Computed values

Q: What does r2SCAN+rVV10 give for AbA/CaC/AcA/CbC/BcB-stacked 5-layer WS2 (sites lettered from the bottom, anions in capitals)?
A: The lattice parameter fixed to that of the isolated monolayer is 3.173 Å.

Task: estimate the optB86b-vdW result for a 3-layer stack of MoS2 in AbA BcB CbC stacking (sites lettered from the bottom, anions in capitals) (remark: not checked against measurements).
Answer: lattice parameter fixed to that of the isolated monolayer 3.161 Å, interlayer binding energy per interface 25.24 meV/Å^2, electrostatic potential difference (vacuum above minus vacuum below) -59.2 mV and OOP 2D polarization (positive when pointing up) -0.524 pC/m

Task: estimate the optB86b-vdW result for a 4-layer stack of WSe2 in AbA CaC BcB CbC stacking (sites lettered from the bottom, anions in capitals) (remark: not checked against measurements).
Answer: lattice parameter fixed to that of the isolated monolayer 3.297 Å, interlayer binding energy per interface 25.00 meV/Å^2, electrostatic potential difference (vacuum above minus vacuum below) 101.2 mV and OOP 2D polarization (positive when pointing up) 0.896 pC/m

Q: What does optB86b-vdW give for a stack of α-In2Se3 (fourfold side down), α-In2Se3 (fourfold side down) and α-In2Se3 (fourfold side up) (bottom to top) in AbBcA CbBaC AcBbA stacking (sites lettered from the bottom, anions in capitals) (remark: not checked against measurements)?
A: The lattice parameter fixed to that of the isolated monolayer is 4.047 Å.

Task: estimate the optB86b-vdW result for the AbA BaB AbA BaB polytype of 4-layer MoSe2 (sites lettered from the bottom, anions in capitals) (remark: not checked against measurements).
Answer: lattice parameter fixed to that of the isolated monolayer 3.291 Å, interlayer binding energy per interface 25.35 meV/Å^2, electrostatic potential difference (vacuum above minus vacuum below) 0.0 mV and OOP 2D polarization (positive when pointing up) 0.000 pC/m

Task: estimate the optB86b-vdW result for a 4-layer stack of BN in Ab Bc Ab Ba stacking (sites lettered from the bottom, anions in capitals) (remark: not checked against measurements).
Answer: lattice parameter fixed to that of the isolated monolayer 2.510 Å, interlayer binding energy per interface 25.29 meV/Å^2, electrostatic potential difference (vacuum above minus vacuum below) -3.8 mV and OOP 2D polarization (positive when pointing up) -0.034 pC/m